First-principles data

Crystal, Space group, Case, Functional, Remark, E(0/−) - E_VBM [eV], E_CBM - E(0/−) [eV]
SrAu₂O₄, "I4₁/a, tetragonal", Li_Sr, r2SCAN with HSE06 band edges, further charges may be stable, 0.63, 2.62